Calculated properties

At the r²SCAN level, interstitial Pd (Pd_i) in alpha-tellurium(IV) oxide shows a Bader charge of the Pd atom in charge state +4 of 1.26 e, a Bader charge of the Pd atom in charge state +3 of 1.13 e, a Bader charge of the Pd atom in charge state +2 of 0.77 e, a Bader charge of the Pd atom in charge state +1 of 0.54 e and a Bader charge of the Pd atom in charge state 0 of 0.24 e.
According to r²SCAN, an O atom (bonded to 1 In and 3 Zn; 3.30 Å from the defect) at an O vacancy (charge 0; the missing O was bonded to 3 In and 1 Zn; nearest metals Zn at 1.9 Å, In at 1.9 Å, In at 2.1 Å, In at 2.3 Å and Ga at 3.3 Å) in amorphous In-Ga-Zn oxide (In:Ga:Zn = 2:1:3) (remark: such values missed their lab check; a learned potential made the glass) has a ¹⁷O C_Q of -1.15 MHz and an electric field gradient asymmetry parameter of 0.35.
According to HSE, hydrogen interstitial (H_i) in a-In-Al-Zn-O with In:Al:Zn = 3:1:2 (sample average) (remark: a learned potential made the glass; not checked against measurements; the RPA puts such levels lower in energy; some of its traps are shallow in r2SCAN, and may ionise in a larger cell) has a (+1/-1) charge transition level below the conduction band minimum, between the most stable site of each charge state of -0.57 eV.
At the rev-vdW-DF2 level, an ordered monolayer of the thiol C8H18S (R-SH → RS* + H*, R = octyl, H* on a surface anion) on clean β-Ga2O3 (010) surface (4.37 × 10¹⁴ molecules/cm², 3 per cell) (remark: this kind of calculation missed its lab check) shows a monolayer thickness (top atom of the uncoated surface to top atom of the molecules, excluding H) of 9.4 Å.
At the r²SCAN level, interstitial I (I_i) in cubic platinum (space group Fm-3m) (most favorable site, I coordination: 9 Pt, host Pt off-lattice) (remark: run without spin, though r2SCAN would give the crystal moments) shows a ħω_min of the three I normal modes (frozen host) of 19 meV, an energy quantum of the second-highest of the three localised iodine vibrations with the host held fixed of 19 meV and a highest I vibrational frequency ħω in the rigid-lattice approximation of 29 meV.
According to PBEsol ΔSCF on r2SCAN+rVV10 geometries, a C atom (in C3H9Si; bonded to 3 H and Si; one of 3 alike) of the adsorbed product of the step O-H* + SiMe3(NMe2) → O-SiMe3* + HNMe2 on wurtzite ZnO(10-10) hydroxylated to 3.0 terminal and 3.0 bridging OH plus 3.0 adsorbed H2O per nm² (adsorbed at an areal density of 0.75/nm²) (remark: not checked against measurements; the product may have lower forms) has a C 1s core-level shift (CLS) from the C site with 3 H and one Si as nearest neighbors in an isolated DMATMS molecule of -1.13 eV.
According to r2SCAN on r2SCAN+rVV10 geometries, an N atom (bonded to H and 2 C, and to Ga of the surface; donating an H bond to N) of intact adsorbed HNMe2 on bare GaN(10-10) (coverage 1.01 per nm²) has a ground-state partial charge on N from Bader analysis of -1.23 e, a Bader charge on core-ionised N, counting the hole's positive charge of -1.24 e and an adsorbate Bader electron gain in the core-hole state (overstates charge transfer) of 0.27.
At the r2SCAN ΔSCF on r2SCAN+rVV10 geometries level, a C atom (bonded to 3 H and C) of intact adsorbed EtSH on amorphous HfO2 bearing 6.7 fluorine atoms per square nanometer (adsorbed at an areal density of 0.84/nm²) (remark: not checked against measurements; one small patch, and a learned potential made the glass; the surface is metastable, as it has a lower form) shows a C 1s core-electron binding energy shift (ΔCEBE) from C bonded to 3 H and C in an isolated EtSH molecule of -0.29 eV, an initial-state part of the C 1s shift (relative to C bonded to 3 H and C in gaseous EtSH) of 0.67 eV and a final-state (screening) part of the C 1s shift (relative to C bonded to 3 H and C in gaseous EtSH) of -0.96 eV.
According to HSE, N_O + H near the interface of amorphous HfO2 on amorphous In2O3 (5.5 Å deep in a-In2O3, measured from interface 1) (remark: one site in one model; one charge is only metastable; the glass itself may hold the carrier; the passivant doesn't stay bonded at the defect; includes a wider rearrangement of the stack; an unsure charge correction; its depth differs with its charge; this method missed its lab check) has an Et − Ev (+6/0), a-In2O3 of 2.54 eV.
According to rev-vdW-DF2, SiHI2 on Si-terminated Mo3Si(110) with 3.0 preadsorbed CO per nm² (surface cell area 1.35 nm²) has a nearest surface Mo distance from adsorbate I of 2.96 Å, a nearest surface Mo distance from adsorbate Si of 2.46 Å, an adsorbate I–Si bond length of 2.66 Å and an adsorbate Si–H bond length of 1.51 Å.
According to r2SCAN molecular dynamics, one impact of a neutral 25 eV Ar atom on H-passivated Si(100) (2×1), one H per dimer atom, after 6.8 per nm² of H-to-F exchange (normal incidence, aimed 0.1 Å from the highest Si atom, on a line passing 0.59 Å from an F 1.5 Å above the top and 0.10 Å from an Si at the top, slab at 0 K) (remark: one trajectory, not a mean) has a kinetic energy of the remaining atoms at the end of the simulation (388 fs) of 6.67 eV, a ΔE_pot(t_end = 388 fs) of 9.54 eV and a total energy absorbed by the damping that represents the bulk at the final time of 388 fs of 8.00 eV.
According to r2SCAN-D4/SMD//B3LYP-D4, HF-assisted hydrolysis of the Si–O bond in the SiO2 cluster model Si(OSiH3)3-OH in aqueous solution (3 additional explicit water molecules, 1 M etchant, associative mechanism) (remark: this method missed its lab check) has a Gibbs free energy of the reactant complex relative to the separated reactants at 25 °C of 16.5 kJ mol⁻¹, a Gibbs free energy of the first transition state (Si-O bond formation and 3 H transfers) relative to the separated reactants at 25 °C of 71.5 kJ mol⁻¹, a free energy of the adduct intermediate relative to the isolated reactants at 25 °C of 57.6 kJ mol⁻¹, a relative free energy of TS2 at 25 °C (Si-O cleavage, separated reactants taken as zero) of 62.3 kJ mol⁻¹ and a ΔG of the product complex vs. separated reactants (25 °C) of 22.5 kJ mol⁻¹.
At the r2SCAN + T-matrix and Boltzmann transport level, As substituting for Se (As_Se) in zinc monoselenide (charge state -1, free-carrier scattering neglected) (remark: this method missed its lab check on dopants that give free carriers; the defect's scattering is probably a little low; the change in the bonds probably reaches beyond the atoms calculated) shows a κ_lat(300 K) at a defect concentration of 1×10¹⁷ cm⁻³ of 18.2 W m⁻¹ K⁻¹, a κ_lat(300 K) at a defect concentration of 1×10¹⁸ cm⁻³ of 18.2 W m⁻¹ K⁻¹, a lattice thermal conductivity (LTC) with 1 × 10^19 defects/cm^3 at T = 300 K of 18.1 W m⁻¹ K⁻¹, a phonon thermal conductivity at 300 K and a defect density of 1 × 10²⁰ cm⁻³ of 17.2 W m⁻¹ K⁻¹ and a lattice thermal conductivity at 300 K for a defect concentration of 1 × 10²¹ cm⁻³ of 13.3 W m⁻¹ K⁻¹.
At the HSE06 (partly with r2SCAN force constants) + T-matrix and Boltzmann transport level, Mn substituting for In (Mn_In) in bixbyite diindium trioxide (site In (C2), q = +1, 3 unpaired electrons, free-carrier scattering off) (remark: the same calculation in r2SCAN missed its lab check on dopants that give free carriers; the defect's scattering is probably a little low; leaves out scattering by the defect's spin or reorientation) shows a defect density required to reduce the lattice thermal conductivity by 10% at 300 K of 1.5e+20 cm^-3.
At the optB88-vdW//rev-vdW-DF2 level, the reaction Ni(s) + N2O(g) → NiO(s) + N2(g) (remark: not checked against measurements) shows a reaction energy without zero-point or thermal corrections of -2.06 eV, a Gibbs free energy of reaction at 200 °C and 1 bar partial pressure of each gas of -2.06 eV, a Gibbs free energy of reaction at 300 °C and 1 bar partial pressure of each gas of -2.05 eV and a Gibbs free energy of reaction at 400 °C and 1 bar partial pressure of each gas of -2.05 eV.
At the r²SCAN level, an O atom (bonded to 1 In, 2 Ga and 1 Zn; 2.79 Å from the defect) at interstitial H (charge -1; as H on metal; nearest metals Ga at 1.7 Å, In at 1.9 Å, Ga at 2.8 Å, Ga at 3.0 Å and Ga at 3.0 Å) in a-InGaZnO (In:Ga:Zn = 2:3:1) (remark: such values missed their lab check; a learned potential made the glass; usually not the lowest form at this charge) shows a ¹⁷O C_Q of 3.45 MHz and an electric field gradient asymmetry parameter of 0.56.
At the r2SCAN on HSE06 geometries level, a Be–Be defect pair (Be_B–Be_B) in hexagonal boron nitride (at the measured lattice, charge -1, spin 1/2, about C2 symmetry, nucleus: B with 3 N at 1.41 to 1.44 Å, 1.41 Å from the atom with the most spin) shows a CQ(¹¹B) of 3.90 MHz and an integrated spin magnetization in the atom's Voronoi volume of -0.001 electrons.
At the GGA-PBEsol level, Sn_1 on Rh(111) (remark: the same calculation in r2SCAN+rVV10 missed its lab check on metal adatoms) shows an Eb of the adatom relative to the free atom (negative = bound) of -5.014 eV.
According to HSE, As substituting for N (As_N) in monoclinic Al7BN8 (space group Cm) (ordered alloy, 2a site coordinated by 1 B and 3 Al at an average distance of 1.83 Å) (remark: this charge state isn't settled) has a shortest As–N bond length, q = +6 of 1.84 Å, a displacement of As from the lattice site in charge state +6 of 1.65 Å, a shortest As–N bond length, q = +2 of 2.00 Å, a displacement of As from the lattice site in charge state +2 of 0.24 Å, a shortest As–B bond length, q = 0 of 2.00 Å and a displacement of As from the lattice site in charge state 0 of 0.05 Å.
At the LC-ωPBE-D3(BJ)/SMD//B3LYP-D4 level, the wet chemical oxidation of the Al-P bond in AlP (cluster model Al(OH)2(H2O)-PH2) by aqueous H2O2 (3 extra explicit H2O, [etchant] = 1 M, multistep oxidation pathway) (remark: this method missed its lab check; the change with temperature is unreliable; B3LYP-D4 and ωB97M-V disagree, so the saddle may be misplaced; the metal has fewer neighbors than in many solids, so may react far more easily than its film; the metal may hold too few waters; ωB97M-V's barriers on metals are below measured ones) shows a base-10 logarithm of the per-bond Eyring rate in s⁻¹ at 80 °C and an etchant concentration of 1 mol L⁻¹ of -1.5.
At the level of a mean-field microkinetic model on r2SCAN+rVV10//rev-vdW-DF2 (worse than guessing on published processes), a thermal ALD process for MoSi2 with a MoOCl4 dose, then a Si2H6 dose, on Mo/Si-terminated tetragonal MoSi2(110) (doses: 10 Pa for 2 s then 100 Pa for 10 s, with 5 s purges) (remark: this model missed its lab check; some by-products' volatility is assumed; no growth of MoSi2, with solid SiO2 favoured; that may be false, as this functional puts deposition too far uphill) shows a net Mo atom uptake per ALD cycle at 100 °C of 0.00 atoms/nm², a net Si atom uptake per ALD cycle at 100 °C of 0.00 atoms/nm², a net Mo atom uptake per ALD cycle at 200 °C of 0.00 atoms/nm², a net Si atom uptake per ALD cycle at 200 °C of 0.00 atoms/nm², a net Mo atom uptake per ALD cycle at 300 °C of 0.00 atoms/nm² and a net Si atom uptake per ALD cycle at 300 °C of 0.00 atoms/nm².
At the PBEsol ΔSCF on r2SCAN+rVV10 geometries level, a C atom (in a molecule with no bond to the surface; bonded to 2 H, C and Si) of intact adsorbed (3-aminopropyl)triethoxysilane on (101) face of alpha-cristobalite SiO2 with 2.4 O-bound trimethylsilyl groups and 2.4 OH groups per square nanometre (adsorbed at an areal density of 0.61/nm²) (remark: its lab check passed, but had no case like this; one of several forms of this termination) shows a C 1s core ionization energy (relative to the vacuum level of the surface with no adsorbate, calibrated using one experimental peak) of 289.07 eV.
At the G0W0@ωB97X-D3(BJ)//ωB97X-D3(BJ) level, gaseous PdH(acac) (name: (acetylacetonato)hydridopalladium) (remark: not checked against measurements) shows an electron binding energy of occupied level 19, numbered downward from the highest with degenerate levels taken together of 23.9 eV, an electron binding energy of occupied level 20, numbered downward from the highest with degenerate levels taken together of 24.6 eV and an electron binding energy of occupied level 21, numbered downward from the highest with degenerate levels taken together of 31.5 eV.
At the GGA-PBEsol level, Zn-Sn co-doped wurtzite GaN with 16.7% Zn and 16.7% Sn on the cation sites (unstressed, one Ga32Zn8Sn8N48 SQS, uniform polarity inversion across the flat-layer hexagonal state) (remark: not checked against measurements) shows an activation barrier for ferroelectric switching of 372.0 meV per formula unit, a total energy change on polarization reversal with the dopant configuration frozen of -2.5 meV per formula unit and a Ps along c (ΔP/2) of 128.3 μC/cm2.